According to DFT (r2SCAN), double perovskite Nd2MgTiO6 has a per-atom electron population of the occupied Nd(5d) states of 1.2, a barycentre of the filled part of the Nd 5d band referenced to the valence band edge E_v of -2.37 eV, a per-atom electron population of the occupied Ti(3d) states of 1.9, a barycentre of the filled part of the Ti 3d band referenced to the valence band edge E_v of -2.81 eV, a per-atom electron population of the occupied O(2p) states of 5.0 and a barycentre of the filled part of the O 2p band referenced to the valence band edge E_v of -1.74 eV.